DFT results

PBEsol, harmonic predicts that TbPd2Ge2 (No. 139) has a mean force constant of Ge by PBEsol of 158 N/m.